Calculated properties

Crystal & Space group & System & Method & Remark & Result \\
\hline
Al4Cr5Se12 & P2/m & - & r²SCAN+rVV10 & the magnetic order is undecided & site magnetic moment (max.) 3.55 Bohr magnetons; J_s 0.45 T; absolute value of the spin polarization at E_F 100 %; energy gain of the FM state over the most stable alternative spin configuration 0.0 meV per magnetic atom \\
ThSmGe₂ & #63 & - & PBEsol & - & mass density 8.61 g/cc; D(E_F) 0.40 per eV per atom \\
ScKGeO₄ & #62 & no spin & r²SCAN+rVV10 & - & mass density 3.85 g/cc; cohesive energy of the solid 5.53 eV per atom \\
Ni₃Th₇ & #186 & - & r²SCAN & - & formation energy from the elements -0.3 eV per atom \\
BaKSiTe₃ & #12 & - & HSE06 & - & computed bandgap 2.7 eV \\
AlSi₂C₂N & #36 & (110) slab & r²SCAN & - & surface energy 2.7 J m⁻² \\
Sr₄Sb₂O & #107 & - & r²SCAN & - & magnetization M 0.0 μB per atom \\
Na5Al32Ge4 & P4mm & - & r²SCAN+rVV10 & - & equilibrium crystal shape (ECS) elongation 1; equilibrium crystal shape (ECS) flatness 2.55; relative area of the most exposed facet family in the Wulff construction 55 %; area-weighted mean surface energy from the Wulff construction 0.64 J m⁻²; 5 nm particle formation energy 0.062 eV per atom; Wulff crystal sphericity 0.79 \\
CoPd9 & P4/mmm & - & r²SCAN & - & site magnetic moment (max.) 2.29 Bohr magnetons; J_s 0.43 T; absolute value of the spin polarization at E_F 68 %; energy gain of the FM state over the most stable alternative spin configuration 35 meV per magnetic atom \\
InMg₁₁Se₈S₄ & #1 & no spin & HSEsol & - & computed bandgap 1.4 eV \\
GaKSiTe₄ & #125 & - & HSE06 & - & computed minimum direct band gap 1.22 eV \\
Fe9Al2B9 & Cmcm & - & r²SCAN & - & magnetization M 0.8 μB per atom \\
AlTiHf₂ & #139 & (112) slab & r²SCAN & - & E_vac − E_F 4.3 eV \\
TaCsTeO₆ & #74 & - & HSE06 & - & computed bandgap 4.1 eV \\
KTP-type KSnO₅As & - & - & r²SCAN & - & atomic volume 16 Å³/atom \\
Sn₂OsCoNb₂ & #122 & (111) slab & r²SCAN & - & surface energy 1.9 J m⁻² \\